At the r2SCAN+rVV10 level, the CaMg2Bi2 (10-11) surface [P-3m1] (Mg termination above Bi) shows a surface energy of 0.52 J/m².
At the r2SCAN meta-GGA level, the NbRhSi (001) surface [Pnma] (Nb termination above Si) shows a surface energy of 2.91 J/m².
At the r2SCAN meta-GGA level, the Pt2GaSn (100) surface [P2_1/m] (2 Pt termination above Sn) shows a surface energy of 1.25 J/m².
At the r2SCAN+rVV10 level, the CsGaTe2 (110) surface [C2/c] (2 Te termination above Ga) shows a surface energy of 0.33 J/m².